Calculated properties

dried amorphous SiO2, with strained, exposed Si and 1.4 free OH per nm², reaction SiCl4 → SiCl3* + Cl* (opening one of the surface's Si-O bonds), 1.45 nm² cell, gas at 10 Pa
functional: transition-state theory on optB88-vdW//r2SCAN+rVV10
remark: r2SCAN+rVV10 missed its lab check on sticking probabilities; one patch of a glass that a learned potential made; the product can fall back, so it assumes a further step that takes 1 s; the slab has a lower form
log₁₀ of the net reaction rate per surface site (s⁻¹) at 150 °C, side reactions ignored: -1.4
log₁₀ of the net reaction rate per surface site (s⁻¹) at 250 °C, side reactions ignored: -1.2
log₁₀ of the net reaction rate per surface site (s⁻¹) at 350 °C, side reactions ignored: -1.8
log₁₀ of the net reaction rate per surface site (s⁻¹) at 450 °C, side reactions ignored: -3.2